Calculated properties

| Formula | Case | Functional | Remark | Enthalpy at 298 K relative to the separated reactants [kJ/mol] |
|---|---|---|---|---|
| pre-reaction complex of the gas-phase protolysis TiBr<sub>4</sub> + CH<sub>3</sub>CH(CH<sub>3</sub>)OH → Ti(CH<sub>3</sub>CH(CH<sub>3</sub>)O)Br<sub>3</sub> + HBr | singlet state | r2SCAN-D4//ωB97X-D3(BJ) | not checked against measurements | -48.8 |
| the reactant complex of the gas-phase insertion MoOF4 + SiCl2 → MoO(SiCl2F)F3 | singlet | r2SCAN-D4//ωB97X-D3(BJ) | not checked against measurements | -35.6 |